DFT results

r2SCAN run on intermetallic NbWAl₁₀ (P312, no. 149) (remark: doubtful) finished: electronic DOS in a window of about ±0.4 eV centered on the Fermi energy = 0.265 states/eV per atom